## Al(iPr-amd)(CH₃)₂ adsorbed on Al-terminated NiAl(100), iPr-amd: N,N'-diisopropylacetamidinate
rev-vdW-DF2 results
remark: some starts fell apart, so it may be short-lived
Al-N bond length within the adsorbate: 2.04 Å